Simulation summary

With rev-vdW-DF2, we obtain for FePTe3 (space group C2/m) (remark: doubtful: the average over energy may be far from the value at the Fermi level itself, and can even change the other way) a density of states N(E) averaged over approximately EF ± 0.2 eV of 0.505 states/eV per atom.
Calculations on the (11-20) facet of ordered Hf0.5Ti0.5N (space group P-6m2, hexagonal) (film thickness 6.1 Å) with DFT (PBE) yield a density of states N(E) averaged over approximately EF ± 0.2 eV of 0.647 states/eV per atom.
With rev-vdW-DF2, we obtain for the (11-20) facet of WSiC2 (space group R3m, rhombohedral) (film thickness 4.6 Å) a density of states N(E) averaged over approximately EF ± 0.2 eV of 0.431 states/eV per atom.
With DFT (PBEsol), we obtain for the (100) surface of CoNiCu (space group Imm2) (3.7 Å film) a density of states N(E) averaged over approximately EF ± 0.2 eV of 1.309 states/eV per atom, a spin polarisation of the electronic states near the Fermi level of -75.41 % and a largest single-site spin moment (m_max) of 1.882 μB.
Calculations on the (11-20) facet of ordered Hf0.5Zr0.5 (space group P-6m2, hexagonal) (film thickness 6.3 Å) with WC (remark: doubtful) yield a density of states N(E) averaged over approximately EF ± 0.2 eV of 1.096 states/eV per atom.
With DFT (PBE), we obtain for the (110) facet of D03 CoFe3 (film thickness 4.0 Å) a density of states N(E) averaged over approximately EF ± 0.2 eV of 0.821 states/eV per atom and a largest single-site spin moment (m_max) of 2.733 μB.
Calculations on the (111) surface of L12 Ni3Fe (space group Pm-3m) (6.1 Å film) with vdW-DF-C09 yield a density of states N(E) averaged over approximately EF ± 0.2 eV of 0.959 states/eV per atom, a spin polarisation of the electronic states near the Fermi level of -67.95 % and a largest single-site spin moment (m_max) of 2.949 μB.
With DFT (PBE), we obtain for the (010) surface of TaWMo (space group Fmm2) (9.2 Å film) a density of states N(E) averaged over approximately EF ± 0.2 eV of 0.734 states/eV per atom.
Calculations on the (110) facet of B2 RhFe (film thickness 6.4 Å) with DFT (PBE) yield a density of states N(E) averaged over approximately EF ± 0.2 eV of 0.791 states/eV per atom, a spin polarisation of the electronic states near the Fermi level of -57.48 % and a largest single-site spin moment (m_max) of 3.279 μB.
Calculations on body-centered cubic Mo with r2SCAN+rVV10 yield a density of states N(E) averaged over approximately EF ± 0.2 eV of 0.566 states/eV per atom and an average Fermi velocity of 8.368 10⁵ m/s.
With vdW-DF2, we obtain for a (100) slab of VO2 (t ≈ 11 Å, outermost O atoms replaced with Se) a density of states N(E) averaged over approximately EF ± 0.2 eV of 0.463 states/eV per atom, a spin polarisation of the electronic states near the Fermi level of 78.07 % and a largest single-site spin moment (m_max) of 1.320 μB.
With r2SCAN+rVV10, we obtain for the (010) facet of ZrP2 (space group Pnma, orthorhombic) (film thickness 3.5 Å) a density of states N(E) averaged over approximately EF ± 0.2 eV of 0.331 states/eV per atom.
With DFT (PBE), we obtain for the (11-20) facet of Al6NiRu (space group P-6m2, hexagonal) (film thickness 4.2 Å) a density of states N(E) averaged over approximately EF ± 0.2 eV of 0.368 states/eV per atom.
Calculations on a two-dimensional (2D) nanosheet of TaZrHfSe6 (space group Cm, monoclinic) (2-layer-thick film) with optB88-vdW yield a density of states N(E) averaged over approximately EF ± 0.2 eV of 0.317 states/eV per atom.
Calculations on a sheet of CuSnO2 (space group P4mm) (2 layers) with DFT (PBE) (remark: doubtful) yield a density of states N(E) averaged over approximately EF ± 0.2 eV of 0.361 states/eV per atom.
With r2SCAN+SOC, we obtain for the (100) facet of Rh2ThSi2 (space group I4/mmm, tetragonal) (film thickness 4.1 Å) a density of states N(E) averaged over approximately EF ± 0.2 eV of 0.854 states/eV per atom.